Relaxed structures from a DFT study of interstitial Cl at the 90° Shockley partial in Ge (Fd-3m)

They can include metastable forms and reference structures, such as a clean host or a free molecule. Learned potentials proposed many of the starting structures, and made any amorphous part.

The defect in the dipole's cell (ClGe576, charge +1), relaxed in r2SCAN:
577
Lattice="19.6666 -19.7399 -0.006 21.9507 19.7399 -0.0039 0 0 16.0607" pbc="T T T"
Ge 17.331 -16.016 0.044
Ge 17.209 -13.555 0.02
Ge 24.125 -13.551 0.037
Ge 19.516 -12.746 0.023
Ge 26.393 -12.671 0.036
Ge 12.497 -10.241 0.015
Ge 26.359 -10.232 -0.004
Ge 7.808 -6.958 0.04
Ge 10.135 -6.051 0.039
Ge 33.208 -2.9 0.002
Ge 36.978 2.893 0.036
Ge 32.313 3.67 0.011
Ge 32.191 6.145 0.009
Ge 34.498 7.019 0.016
Ge 27.434 9.427 0.001
Ge 29.767 10.278 0.016
Ge 22.73 12.737 0.017
Ge 18.128 13.567 0.005
Ge 25.043 13.553 0.031
Ge 18.035 16.022 0.03
Ge 20.312 16.86 0.047
Ge 21.96 -16.854 0.073
Ge 10.12 -3.528 0.065
Ge 5.295 -2.877 0.093
Ge 33.242 -0.416 0.064
Ge 39.728 -0.406 0.086
Ge 37.41 0.441 0.077
Ge 9.047 3.034 0.117
Ge 4.564 3.731 0.089
Ge 24.941 16.018 0.064
Ge 4.965 -0.415 0.24
Ge 2.62 0.421 0.151
Ge 9.488 0.655 0.542
Ge 11.856 0.671 1.501
Ge 16.414 -0.415 1.783
Ge 20.732 -3.713 1.938
Ge 13.718 -3.633 1.905
Ge 16.113 -2.867 1.909
Ge 23.054 -2.887 1.949
Ge 23.237 -0.422 1.948
Ge 18.763 0.413 1.861
Ge 26.107 2.83 1.917
Ge 19.094 2.865 1.91
Ge 12.312 3.052 1.87
Ge 28.573 3.535 1.923
Ge 21.43 3.7 1.929
Ge 14.623 3.762 1.889
Ge 14.687 6.205 1.932
Ge 10.134 7.118 1.949
Ge 13.719 -13.559 2.037
Ge 20.681 -13.562 2.039
Ge 16.035 -12.732 2.028
Ge 22.975 -12.732 2.04
Ge 15.986 -10.262 2
Ge 22.927 -10.274 2.004
Ge 29.786 -10.204 1.955
Ge 18.31 -9.455 1.996
Ge 11.302 -9.427 2.026
Ge 25.22 -9.427 2.001
Ge 18.323 -6.99 1.963
Ge 25.232 -6.98 1.975
Ge 32.088 -7.041 1.959
Ge 11.306 -6.919 2.036
Ge 20.646 -6.176 1.965
Ge 27.537 -6.152 1.96
Ge 34.374 -6.214 1.982
Ge 13.66 -6.119 1.957
Ge 34.309 -3.78 1.994
Ge 27.588 -3.704 1.97
Ge 29.911 -2.961 1.998
Ge 36.559 -2.889 2.035
Ge 25.554 0.412 1.99
Ge 28.589 6.051 1.958
Ge 21.555 6.165 1.958
Ge 30.937 6.913 2.006
Ge 16.988 7.006 1.95
Ge 23.89 6.98 1.969
Ge 23.924 9.448 1.996
Ge 30.934 9.421 2.021
Ge 17.01 9.455 1.979
Ge 12.441 10.276 1.956
Ge 19.307 10.283 1.988
Ge 26.256 10.258 2.006
Ge 19.27 12.742 2.014
Ge 26.23 12.736 2.035
Ge 21.568 13.562 2.027
Ge 18.507 -16.849 2.065
Ge 20.8 -16.022 2.074
Ge 6.601 -6.158 2.053
Ge 6.52 -3.681 2.091
Ge 8.834 -2.774 2.111
Ge 36.367 -0.418 2.105
Ge 40.8 0.427 2.113
Ge 33.484 2.822 2.057
Ge 5.705 2.895 2.109
Ge 35.784 3.714 2.057
Ge 7.924 3.833 2.112
Ge 7.864 6.266 2.055
Ge 21.463 16.022 2.056
Ge 23.758 16.848 2.077
Ge 1.517 -0.423 2.153
Ge 34.067 0.398 2.175
Ge 30.507 -0.591 2.284
Ge 6.066 0.44 2.277
Ge 8.44 -0.33 2.477
Ge 12.917 -0.313 3.583
Ge 15.307 0.427 3.768
Ge 17.254 -3.706 3.928
Ge 19.604 -2.886 3.942
Ge 12.552 -2.765 3.903
Ge 32.615 -0.643 3.864
Ge 19.838 -0.425 3.896
Ge 26.763 -0.433 3.934
Ge 22.158 0.425 3.941
Ge 15.669 2.875 3.89
Ge 22.567 2.871 3.933
Ge 17.988 3.697 3.919
Ge 24.95 3.68 3.935
Ge 11.267 3.942 3.901
Ge 11.272 6.345 3.945
Ge 13.587 7.053 3.941
Ge 17.208 -13.559 4.042
Ge 19.517 -12.741 4.042
Ge 12.461 -10.294 4.032
Ge 19.469 -10.278 4.008
Ge 26.344 -10.256 4.013
Ge 14.797 -9.458 4.003
Ge 21.778 -9.454 4.006
Ge 28.633 -9.436 3.967
Ge 14.816 -6.973 3.971
Ge 21.794 -6.993 3.976
Ge 28.623 -7.018 3.968
Ge 30.94 -6.313 3.979
Ge 17.164 -6.174 3.965
Ge 24.102 -6.159 3.978
Ge 30.924 -3.916 3.995
Ge 24.184 -3.702 3.958
Ge 33.164 -3.02 3.998
Ge 26.494 -2.88 3.974
Ge 29.113 0.332 4.036
Ge 29.63 2.761 4.008
Ge 32.096 3.516 4.023
Ge 32.088 6.035 4.02
Ge 25.051 6.15 3.97
Ge 18.101 6.159 3.953
Ge 27.414 6.93 3.971
Ge 34.422 6.942 4.033
Ge 20.415 6.989 3.967
Ge 27.435 9.423 4.003
Ge 13.585 9.475 3.961
Ge 20.448 9.453 3.994
Ge 15.876 10.292 3.983
Ge 22.763 10.27 4.005
Ge 29.768 10.274 4.031
Ge 15.836 12.735 4.008
Ge 22.73 12.735 4.032
Ge 18.121 13.568 4.022
Ge 25.043 13.552 4.045
Ge 21.956 -16.862 4.092
Ge 17.326 -16.022 4.071
Ge 24.118 -13.563 4.054
Ge 26.385 -12.689 4.052
Ge 7.809 -6.961 4.055
Ge 10.136 -6.051 4.055
Ge 10.122 -3.528 4.081
Ge 5.295 -2.878 4.11
Ge 39.695 -0.418 4.121
Ge 37.362 0.416 4.148
Ge 36.976 2.873 4.07
Ge 9.05 3.035 4.13
Ge 4.56 3.722 4.106
Ge 18.02 16.021 4.053
Ge 24.941 16.016 4.08
Ge 20.301 16.855 4.067
Ge 2.612 0.414 4.178
Ge 4.962 -0.416 4.26
Ge 9.494 0.657 4.554
Ge 11.857 0.674 5.513
Ge 16.409 -0.414 5.809
Ge 13.716 -3.636 5.921
Ge 16.11 -2.868 5.928
Ge 23.31 -0.411 5.924
Ge 18.755 0.414 5.895
Ge 25.646 0.42 5.925
Ge 19.099 2.865 5.926
Ge 12.313 3.055 5.885
Ge 21.438 3.702 5.944
Ge 14.624 3.766 5.903
Ge 14.687 6.208 5.946
Ge 13.671 -13.619 6.045
Ge 15.996 -12.765 6.038
Ge 15.97 -10.287 6.013
Ge 22.92 -10.282 6.019
Ge 29.783 -10.215 5.971
Ge 18.297 -9.467 6.009
Ge 11.294 -9.435 6.041
Ge 25.209 -9.439 6.015
Ge 32.089 -7.086 5.977
Ge 18.323 -6.998 5.977
Ge 25.22 -6.995 5.99
Ge 20.65 -6.174 5.978
Ge 27.516 -6.184 5.975
Ge 34.351 -6.2 6.009
Ge 13.657 -6.123 5.973
Ge 34.289 -3.756 6.031
Ge 20.746 -3.709 5.952
Ge 27.584 -3.748 5.97
Ge 29.872 -2.962 5.975
Ge 23.073 -2.87 5.961
Ge 36.535 -2.864 6.043
Ge 30.327 -0.549 5.979
Ge 33.343 2.739 6.036
Ge 26.062 2.862 5.967
Ge 28.463 3.655 5.991
Ge 28.549 6.125 6.008
Ge 21.558 6.165 5.973
Ge 30.917 6.901 6.031
Ge 16.989 7.009 5.96
Ge 23.894 6.977 5.983
Ge 10.133 7.11 5.965
Ge 23.927 9.445 6.009
Ge 30.929 9.412 6.039
Ge 17.008 9.458 5.986
Ge 12.445 10.242 5.976
Ge 19.306 10.283 6.002
Ge 26.258 10.255 6.017
Ge 19.266 12.742 6.029
Ge 26.232 12.732 6.046
Ge 21.567 13.558 6.043
Ge 18.506 -16.858 6.082
Ge 20.796 -16.028 6.092
Ge 20.677 -13.569 6.055
Ge 22.97 -12.739 6.055
Ge 11.304 -6.925 6.051
Ge 6.601 -6.159 6.067
Ge 6.523 -3.683 6.104
Ge 8.836 -2.774 6.124
Ge 36.076 -0.422 6.069
Ge 33.558 0.242 6.065
Ge 40.777 0.416 6.137
Ge 5.709 2.891 6.123
Ge 35.683 3.638 6.052
Ge 7.926 3.829 6.127
Ge 7.863 6.26 6.071
Ge 21.459 16.018 6.071
Ge 23.755 16.841 6.094
Ge 1.503 -0.43 6.177
Ge 6.077 0.438 6.288
Ge 8.449 -0.33 6.49
Ge 12.905 -0.312 7.597
Ge 15.289 0.433 7.78
Ge 17.261 -3.705 7.941
Ge 12.548 -2.765 7.916
Ge 19.886 -0.423 7.905
Ge 26.706 -0.426 7.941
Ge 29.034 0.32 7.851
Ge 22.233 0.42 7.941
Ge 15.669 2.879 7.905
Ge 17.99 3.703 7.932
Ge 11.266 3.939 7.918
Ge 17.192 -13.572 8.048
Ge 12.457 -10.302 8.044
Ge 19.463 -10.284 8.021
Ge 26.344 -10.257 8.026
Ge 14.793 -9.462 8.016
Ge 21.773 -9.457 8.02
Ge 28.633 -9.443 7.983
Ge 14.818 -6.975 7.984
Ge 21.793 -6.995 7.991
Ge 28.624 -7.028 7.978
Ge 30.939 -6.326 7.975
Ge 17.167 -6.174 7.978
Ge 24.099 -6.159 7.991
Ge 30.922 -3.932 7.953
Ge 24.191 -3.702 7.972
Ge 19.616 -2.881 7.953
Ge 26.501 -2.881 7.966
Ge 29.593 2.747 7.992
Ge 22.559 2.875 7.961
Ge 32.07 3.484 8.043
Ge 24.921 3.698 7.977
Ge 32.077 6.014 8.045
Ge 18.101 6.165 7.968
Ge 25.04 6.164 8
Ge 11.271 6.342 7.963
Ge 34.41 6.929 8.044
Ge 13.588 7.043 7.962
Ge 20.417 6.989 7.982
Ge 27.391 6.973 8.015
Ge 27.424 9.45 8.035
Ge 13.586 9.463 7.985
Ge 20.45 9.451 8.008
Ge 15.876 10.281 7.994
Ge 22.767 10.264 8.022
Ge 29.765 10.276 8.048
Ge 15.835 12.719 8.013
Ge 22.733 12.729 8.046
Ge 18.112 13.572 8.033
Ge 21.966 -16.863 8.101
Ge 17.297 -16.036 8.071
Ge 24.121 -13.563 8.067
Ge 19.505 -12.748 8.052
Ge 26.386 -12.69 8.067
Ge 7.808 -6.96 8.07
Ge 10.134 -6.052 8.069
Ge 10.12 -3.529 8.095
Ge 33.139 -2.997 8.055
Ge 5.298 -2.882 8.122
Ge 39.607 -0.423 8.113
Ge 37.223 0.389 8.09
Ge 36.935 2.858 8.06
Ge 9.049 3.033 8.147
Ge 4.567 3.723 8.119
Ge 25.048 13.541 8.061
Ge 18.008 16.028 8.053
Ge 24.945 16.007 8.092
Ge 20.288 16.855 8.074
Ge 2.635 0.416 8.176
Ge 32.565 -0.619 8.258
Ge 4.975 -0.419 8.268
Ge 9.491 0.655 8.573
Ge 11.854 0.673 9.533
Ge 30.282 -0.631 9.678
Ge 16.402 -0.414 9.808
Ge 13.715 -3.636 9.932
Ge 16.108 -2.867 9.936
Ge 18.747 0.417 9.881
Ge 19.095 2.867 9.943
Ge 12.313 3.054 9.902
Ge 14.623 3.765 9.922
Ge 15.975 -10.279 10.026
Ge 22.924 -10.278 10.031
Ge 29.783 -10.214 9.989
Ge 18.302 -9.461 10.023
Ge 25.214 -9.435 10.028
Ge 32.087 -7.075 9.989
Ge 18.327 -6.994 9.992
Ge 25.226 -6.99 10.001
Ge 20.653 -6.17 9.993
Ge 27.525 -6.183 9.984
Ge 34.364 -6.231 10.021
Ge 13.656 -6.122 9.984
Ge 34.303 -3.801 10.039
Ge 20.751 -3.706 9.966
Ge 27.583 -3.746 9.971
Ge 29.896 -3.027 9.953
Ge 23.08 -2.867 9.974
Ge 23.336 -0.41 9.96
Ge 25.686 0.417 9.977
Ge 26.069 2.862 9.988
Ge 28.471 3.647 9.996
Ge 21.435 3.704 9.968
Ge 28.552 6.12 10.021
Ge 14.687 6.207 9.968
Ge 21.556 6.167 9.994
Ge 30.917 6.906 10.047
Ge 16.988 7.009 9.977
Ge 23.892 6.978 10.014
Ge 10.133 7.111 9.983
Ge 23.926 9.446 10.034
Ge 17.008 9.459 10.003
Ge 12.442 10.251 9.993
Ge 19.306 10.282 10.014
Ge 19.267 12.74 10.034
Ge 18.51 -16.855 10.074
Ge 20.8 -16.025 10.094
Ge 13.684 -13.597 10.056
Ge 20.68 -13.565 10.063
Ge 16.008 -12.753 10.05
Ge 22.972 -12.736 10.066
Ge 11.295 -9.434 10.053
Ge 11.304 -6.924 10.063
Ge 6.601 -6.16 10.084
Ge 6.521 -3.683 10.12
Ge 36.537 -2.887 10.063
Ge 8.835 -2.775 10.14
Ge 36.162 -0.432 10.149
Ge 40.794 0.42 10.087
Ge 33.392 2.767 10.066
Ge 5.708 2.892 10.138
Ge 35.717 3.668 10.06
Ge 7.926 3.829 10.143
Ge 7.863 6.26 10.086
Ge 30.929 9.415 10.054
Ge 26.258 10.254 10.055
Ge 26.231 12.731 10.074
Ge 21.567 13.558 10.051
Ge 21.462 16.018 10.074
Ge 23.758 16.841 10.098
Ge 1.514 -0.429 10.157
Ge 33.75 0.303 10.212
Ge 6.074 0.439 10.304
Ge 8.444 -0.331 10.508
Ge 12.912 -0.313 11.613
Ge 29.32 0.322 11.819
Ge 15.302 0.428 11.796
Ge 12.55 -2.765 11.931
Ge 19.835 -0.423 11.899
Ge 26.884 -0.428 11.936
Ge 22.156 0.428 11.913
Ge 15.667 2.875 11.922
Ge 17.984 3.7 11.948
Ge 11.267 3.941 11.934
Ge 19.474 -10.272 12.034
Ge 26.35 -10.25 12.04
Ge 14.801 -9.452 12.029
Ge 21.784 -9.448 12.033
Ge 28.639 -9.427 12
Ge 14.818 -6.969 11.996
Ge 21.803 -6.987 12.005
Ge 28.634 -7.007 11.997
Ge 30.95 -6.291 11.991
Ge 17.165 -6.172 11.99
Ge 24.113 -6.15 12.005
Ge 30.953 -3.887 11.984
Ge 17.253 -3.704 11.951
Ge 24.202 -3.692 11.982
Ge 19.603 -2.884 11.96
Ge 26.521 -2.867 11.969
Ge 29.681 2.771 11.97
Ge 22.566 2.872 11.981
Ge 24.95 3.679 12.013
Ge 25.05 6.149 12.026
Ge 18.099 6.162 11.983
Ge 11.272 6.344 11.98
Ge 20.413 6.99 11.999
Ge 13.586 7.055 11.981
Ge 13.584 9.479 12.005
Ge 20.447 9.454 12.023
Ge 15.88 10.282 12.015
Ge 22.762 10.271 12.038
Ge 15.844 12.72 12.037
Ge 18.126 13.563 12.045
Ge 21.957 -16.86 12.113
Ge 17.339 -16.013 12.076
Ge 17.215 -13.552 12.058
Ge 24.121 -13.559 12.081
Ge 19.523 -12.735 12.064
Ge 26.387 -12.685 12.081
Ge 12.466 -10.285 12.058
Ge 7.808 -6.96 12.086
Ge 10.135 -6.051 12.083
Ge 10.121 -3.529 12.11
Ge 33.21 -3.032 12.071
Ge 5.295 -2.878 12.137
Ge 39.73 -0.414 12.099
Ge 37.414 0.433 12.062
Ge 36.991 2.886 12.059
Ge 32.129 3.537 12.054
Ge 4.561 3.725 12.133
Ge 32.102 6.05 12.06
Ge 27.415 6.924 12.056
Ge 34.433 6.954 12.058
Ge 27.435 9.419 12.065
Ge 29.766 10.276 12.064
Ge 22.729 12.736 12.06
Ge 25.042 13.552 12.078
Ge 18.03 16.015 12.063
Ge 24.941 16.017 12.107
Ge 20.308 16.854 12.083
Ge 2.615 0.416 12.183
Ge 9.05 3.035 12.163
Ge 32.796 -0.644 12.343
Ge 4.962 -0.416 12.281
Ge 9.491 0.656 12.588
Ge 11.856 0.671 13.547
Ge 30.612 -0.587 13.679
Ge 16.41 -0.415 13.831
Ge 13.716 -3.633 13.948
Ge 23.25 -0.421 13.9
Ge 18.757 0.415 13.909
Ge 25.579 0.401 13.863
Ge 12.312 3.052 13.917
Ge 14.621 3.763 13.936
Ge 15.989 -10.258 14.04
Ge 22.931 -10.27 14.046
Ge 29.788 -10.202 14.005
Ge 18.312 -9.453 14.036
Ge 25.225 -9.422 14.042
Ge 18.325 -6.988 14.003
Ge 25.241 -6.973 14.017
Ge 32.09 -7.036 14.015
Ge 20.648 -6.174 14.003
Ge 13.66 -6.118 14
Ge 27.546 -6.142 14.004
Ge 20.735 -3.712 13.972
Ge 27.607 -3.692 13.983
Ge 16.111 -2.867 13.953
Ge 23.058 -2.884 13.977
Ge 29.932 -2.941 13.975
Ge 26.114 2.82 14.027
Ge 33.5 2.823 14.044
Ge 19.091 2.867 13.957
Ge 21.427 3.702 13.979
Ge 14.686 6.206 13.981
Ge 21.553 6.166 14.007
Ge 16.988 7.004 13.992
Ge 23.887 6.982 14.023
Ge 10.135 7.12 13.999
Ge 23.923 9.45 14.046
Ge 17.011 9.452 14.019
Ge 12.441 10.28 14.014
Ge 19.307 10.282 14.032
Ge 18.511 -16.846 14.099
Ge 20.803 -16.019 14.114
Ge 13.724 -13.552 14.067
Ge 20.684 -13.559 14.08
Ge 16.04 -12.727 14.062
Ge 22.978 -12.729 14.082
Ge 11.302 -9.427 14.07
Ge 11.306 -6.919 14.078
Ge 6.6 -6.157 14.098
Ge 34.382 -6.225 14.051
Ge 34.325 -3.794 14.083
Ge 6.52 -3.68 14.135
Ge 36.571 -2.893 14.07
Ge 36.42 -0.419 14.09
Ge 34.144 0.408 14.063
Ge 40.807 0.43 14.128
Ge 28.587 3.51 14.06
Ge 35.795 3.721 14.061
Ge 28.594 6.035 14.064
Ge 7.864 6.267 14.102
Ge 30.939 6.912 14.068
Ge 30.933 9.421 14.069
Ge 26.255 10.26 14.061
Ge 19.271 12.741 14.055
Ge 26.229 12.736 14.084
Ge 21.569 13.562 14.07
Ge 21.464 16.023 14.095
Ge 23.759 16.848 14.118
Ge 8.834 -2.774 14.155
Ge 1.521 -0.422 14.187
Ge 5.705 2.895 14.153
Ge 7.924 3.833 14.158
Ge 6.067 0.44 14.317
Ge 8.441 -0.33 14.521
Ge 12.911 -0.314 15.629
Cl 28.294 -0.055 15.839
Ge 15.299 0.427 15.812
Ge 12.55 -2.767 15.947
Ge 19.874 -0.422 15.923
Ge 15.666 2.874 15.936
Ge 11.265 3.94 15.948
Ge 21.765 -9.477 16.05
Ge 14.825 -9.424 16.046
Ge 28.65 -9.401 16.014
Ge 21.761 -7.028 16.02
Ge 28.656 -6.972 16.014
Ge 14.832 -6.949 16.013
Ge 17.177 -6.16 16.007
Ge 24.061 -6.225 16.021
Ge 30.966 -6.21 16.017
Ge 24.1 -3.795 15.999
Ge 30.957 -3.781 16.022
Ge 17.263 -3.695 15.969
Ge 26.398 -3.044 16.002
Ge 19.614 -2.88 15.979
Ge 26.169 -0.641 15.966
Ge 22.214 0.419 15.951
Ge 30.968 0.419 16.042
Ge 30.004 2.773 16.036
Ge 22.561 2.871 15.985
Ge 17.984 3.699 15.964
Ge 24.931 3.682 15.998
Ge 18.098 6.162 16
Ge 25.05 6.152 16.025
Ge 11.271 6.343 15.993
Ge 27.411 6.933 16.039
Ge 20.412 6.99 16.013
Ge 13.585 7.052 15.992
Ge 13.585 9.476 16.014
Ge 20.448 9.454 16.04
Ge 15.884 10.27 16.03
Ge 19.459 -10.287 16.051
Ge 22.762 10.272 16.052
Ge 15.854 12.704 16.055
